First-principles data

dried a-SiO₂ substrate with strained Si exposed at the surface and free OH at 1.4 groups/nm², reaction [C6H6N]* + Ru(tmm)(CO)3 → [C6H6N]Ru(tmm)(CO)2* + CO (Ru(tmm)(CO)3 = tricarbonyl(trimethylenemethane)ruthenium) at a full inhibitor layer of aniline (bound by aniline → C6H6N* + H*; 1.4 per nm²), supercell area 1.45 nm², p_gas = 10 Pa by transition-state theory on rev-vdW-DF2//r²SCAN+rVV10 (remark: not checked against measurements; an unconfirmed saddle; one patch of a glass that a learned potential made; the slab has a lower form; with estimated vibrations) → log10 of the rate constant from the adsorbed state in s⁻¹ at 250 °C -5.2